Calculated properties

A film with its surfaces parallel to the (001) planes of ZrTiSi (thickness: approx. 7 Å, indexing: ordered cell, substitution: Nb for outermost Zr) was studied in GGA-PBEsol, where its density of states within about 0.2 eV of the Fermi level equals 0.945 states/eV per atom.
HfSSe [C2/c, #15] was studied in rMS-RPBEl (remark: doubtful), where its mean electron mass equals 0.53 m_e.
The (10-11) face of Nb2V3Mo2 [R-3m, #166] (3.7 Å thin film) was studied in r²SCAN, where its work function equals 3.71 eV.
A neutral vacancy on the germanium sublattice (site 2 of 4) in ordered Sn0.0625Si0.4375Ge0.5 [P3m1, #156] (pure-element reservoirs, 32-atom supercell) was studied in GGA-PBEsol, where its defect formation energy equals 3.14 eV.
Within mTASK, a substitutional phosphorus impurity at the sulfur site (site 1 of 6) in HfZrTiS6 [P3m1, #156] (1 in every 24 substituted) (remark: doubtful: the moment doesn't fit the electron count, so bands are partly filled on this k-mesh) is found to have a theoretical widest gap near the Fermi level of 0.506 eV and a theoretical gap between filled and empty levels of 0.000 eV.
Within r²SCAN-L, a substitutional cadmium impurity at the palladium site (6-fold site) in BaPd5 [P6/mmm, #191] (1 in every 30 substituted) (remark: doubtful: it includes the strain energy of another functional's geometry) is found to have a substitution energy of -0.68 eV.
MnCoGe [Pnma, #62] was studied in GGA-PBEsol, where its volume equals 12.4 Å³/atom.
SrMnSi [P4/nmm, #129] was studied in PBEsol+SOC, where its net moment equals 0.68 μB/atom.
ordered Hf0.5Zr0.5PdCuIn [P-4m2, #115] was studied in GGA-PBEsol, where its density of states within about 0.4 eV of the Fermi level equals 0.414 states/eV per atom and its energy of mixing from ZrPdCuIn and HfPdCuIn in the F-43m structure equals -0.988 meV/atom.
Within r²SCAN, the (100) face of CsRbPdSe2 [Imm2, #44] (11.5 Å thin film) is found to have a surface energy of 0.64 J/m2.
GaMoO4F [P4/nmm, #129] was studied in GGA-PBEsol, where its volume equals 13.1 Å³/atom.
Within PBEsol+DMFT, FePd3 [R-3m, #166] is found to have a largest lasting moment of a d shell in the paramagnet of 2.949 μB and a largest instantaneous moment of a d shell of 3.076 μB.
Within HSE, the (11-20) face of GeSi3C [R-3m, #166] (7.2 Å thin film) is found to have a work function of 4.86 eV.
In substituting for Mg in MgAg4Al2 [R-3m] (1 in 4) was studied in r²SCAN+SOC (remark: doubtful: it includes the strain energy of another functional's geometry), where its substitution energy equals 0.86 eV.
Within r²SCAN, Y5MoWS12 [C2, #5] is found to have a theoretical band gap of 0.00 eV.
A substitutional copper impurity at the iron site (next to 8 Fe) in Fe5Co3 [R-3m, #166] (1 in every 20 substituted) was studied in GGA-PBEsol, where its density of states within about 0.4 eV of the Fermi level equals 0.714 states/eV per atom, its spin polarisation near the Fermi level equals -44.32 %, its net spin moment of the cell equals 70.56 μB and its largest spin moment on one atom equals 2.739 μB.
The (100) surface of BaRu2Ge2 [Fddd] (6.3 Å film) was studied in r²SCAN, where its density of states within about 0.2 eV of the Fermi level equals 0.689 states/eV per atom.
Within HSE, Ti substituting for La (site 1 of 2) in La2W2O9 [P-1] (1 in 4) is found to have a substitution energy of 4.05 eV.
A substitutional gold impurity at the zinc site (site 2 of 3) in La2Zn4Al3Si [C222, #21] (1 in every 12 substituted) was studied in MACE-MPA-0 (machine-learned potential), where its substitution energy equals -0.80 eV.
Within PET-OMAD-S (machine-learned potential), Ti2GaGe3 [Amm2, #38] is found to have a lowest optical phonon at the zone centre (negative if imaginary) of 98.15 cm⁻¹.
Within r²SCAN, a substitutional ruthenium impurity at the iridium site in IrNi2Ge [P4/mmm, #123] (1 in every 8 substituted) is found to have a lattice constant a of 3.618 Å, a lattice constant c of 3.731 Å, a mean distance from the doped site to its 12 nearest neighbours of 2.585 Å and a change in volume per atom of -0.177 %.
Within HSE06+D3, Sr2ZnO2I2 [I4/mmm, #139] is found to have a lattice constant a of 4.122 Å, a lattice constant c of 19.76 Å, a density of 5.208 g/cm³, a mean distance to the nearest neighbour of 2.565 Å and a mean spacing of the layers of 9.880 Å.
Cu3Ag3O2 [P1, #1] was studied in GGA-PBEsol, where its longitudinal speed of sound in a polycrystal equals 4.444 km/s, its transverse speed of sound in a polycrystal equals 1.924 km/s and its elastic Debye temperature equals 277.4 K.
Within GGA-PBEsol, the (010) face of ordered In0.8Ga0.2P0.8As0.2 [Imm2, #44] (4.1 Å thin film) is found to have a mean distance to the nearest neighbour of 2.445 Å, a distance between the film's outermost nuclei of 3.430 Å and a shortest distance between two atoms of 2.287 Å.
Within WC, a substitutional boron impurity at the carbon site (next to 2 Hf and 4 Ta) in HfTa4C5 [I4/m, #87] (1 in every 15 substituted) is found to have a density of states within about 0.4 eV of the Fermi level of 0.296 states/eV per atom.
InAu2Sb [P4/mmm, #123] was studied in r²SCAN, where its volume equals 23.0 Å³/atom.
Within PET-OMat-S (machine-learned potential), a substitutional antimony impurity at the bismuth site in La4Bi2AsN2 [C2/m, #12] (1 in every 6 substituted) is found to have a substitution energy of -0.21 eV.
The (010) surface of Sc3AsTe2 [C2/c] (18.0 Å film) was studied in r²SCAN+SOC (remark: doubtful: it includes the strain energy of another functional's geometry), where its surface energy equals 1.17 J/m2.
B1 TaC was studied in DFT-LDA, where its theoretical band gap equals 0.00 eV.
Within r²SCAN, a film with its surfaces parallel to the (100) planes of SrInP (thickness: approx. 7 Å, indexing: ordered cell, substitution: Ba for outermost Sr) is found to have a work function of 3.32 eV.
Within r²SCAN, a substitutional yttrium impurity at the strontium site in K2NiF4-type Sr2TiO4 (1 in every 10 substituted) (remark: doubtful) is found to have a net spin moment of the cell of 0.111 μB and a largest spin moment on one atom of 0.018 μB.
Within r²SCAN, Ba4PdAu3 [Pmm2, #25] is found to have a density of states within about 0.4 eV of the Fermi level of 0.644 states/eV per atom.